Task: estimate the PBEsol ΔSCF on r2SCAN geometries result for the Sn_{Si}-C_{Si} associate in alpha-quartz silica (P3₂21) (charge 0, atom: C with 4 O at 1.39 to 1.40 Å, part of the defect) (remark: such values missed their lab check).
Answer: C 1s binding energy minus that of carbon substituting for silicon in charge state 0 -0.36 eV